Simulation summary

C₄H₄Br₂O₂ (Pbca) was studied in r2SCAN+rVV10 shifted to the HSE06 gap, where its direct absorption onset at α = 1 μm⁻¹ equals 3.37 eV, its calculated absorption onset relative to the band gap equals 0.10 eV, its direct absorption onset at α = 10 μm⁻¹ equals 6.27 eV, its α at 589 nm (direct transitions only) equals 0.00 per μm and its ideal solar cell efficiency η (thickness L = 0.5 μm, direct absorption) equals 1.4 %. KCrP₄O₁₂ (C2/m) was studied in r2SCAN+U, where its Bader partial charge averaged over K sites equals 0.91 e, its Bader partial charge averaged over Cr sites equals 2.02 e, its Bader partial charge averaged over P sites equals 3.88 e and its Bader partial charge averaged over O sites equals -1.54 e. Within r2SCAN, La₃Fe₂Ga₉ (Immm) is found to have an elastic constant C44 of 52.8 GPa, an elastic constant C55 of 61.2 GPa and an elastic constant C66 of 56.3 GPa. Within r2SCAN + spin-orbit coupling, InSe₃ (P1) is found to have a VB spin splitting of 59 meV and a spin splitting of the conduction band of 60 meV. C₁₆H₁₈O₆ (P1̄) was studied in r2SCAN+rVV10 shifted to the HSE06 gap, where its n (λ = 589 nm, E at 45° to a) equals 1.52, its refractive index for 589 nm light polarised at an angle of 31° to the b-axis equals 1.82 and its n (λ = 589 nm, E along another direction 45° from a) equals 2.37. Within r2SCAN, Sr₃YIn₄ (P4/mmm) is found to have a Bader partial charge averaged over Sr sites of 1.27 e, a Bader partial charge averaged over Y sites of 1.46 e and a Bader partial charge averaged over In sites of -1.32 e. VWMo (C2/m) was studied in r2SCAN, where its D(E_F) equals 0.50 per eV per atom. Pd2SnO6 (C2/m) was studied in r2SCAN+rVV10, where its elastic constant C46 equals 46.8 GPa. LaCrO₄Cl (C2/m) was studied in r2SCAN, where its r2SCAN band gap without spin-orbit coupling equals 2.01 eV. NaCa₂MnBr₈ (P2/m) was studied in r2SCAN+U+rVV10, where its V/N equals 29.9 Å³/atom. Ba₄Ga₄SnSe₁₂ (P4̄2₁c) was studied in r2SCAN+rVV10, where its electron occupation of the 5p subshell per barium atom equals 6.0, its mean energy of the filled barium 5p states measured from the valence band edge equals -12.32 eV, its electron occupation of the 4s subshell per gallium atom equals 1.0, its mean energy of the filled gallium 4s states measured from the valence band edge equals -7.10 eV, its electron occupation of the 4p subshell per gallium atom equals 1.8 and its electron occupation of the 5s subshell per tin atom equals 1.3. Ca₂MgNi₃Ge₄ (P4̄m2) was studied in r2SCAN, where its elastic constant C11 equals 149 GPa, its elastic constant C12 equals 45.2 GPa, its elastic constant C13 equals 72.3 GPa, its elastic constant C33 equals 144 GPa, its elastic constant C44 equals 49.1 GPa and its elastic constant C66 equals 33.0 GPa. Neptunium-237 Mössbauer spectra of NaTl₃Np₃S₈ (R3̄m) was studied in r2SCAN+rVV10, where its isomer shift (IS) at the Np site relative to NpAl₂ equals -3 mm/s. Within r2SCAN, SrSnGe (P6₃/mmc) is found to have a V/N of 29.4 Å³/atom. Sr₂Au₃Zn₅ (P4̄m2) was studied in r2SCAN, where its principal component of the electric field gradient at the strontium site equals 2.92 ×10²¹ V/m², its electric field gradient asymmetry η at the strontium nucleus equals 0.28, its absolute value of the nuclear quadrupole coupling constant of strontium equals 21.5 MHz and its highest pure quadrupole resonance frequency of strontium equals 3.56 MHz. Sr2Ru7O18 (P-1) was studied in r2SCAN, where its G equals 63.7 GPa, its elastic modulus equals 164 GPa, its lateral contraction ratio ν equals 0.29, its density equals 6.16 g cm⁻³, its bulk modulus equals 124 GPa and its elastic anisotropy index Aᵁ equals 0.92.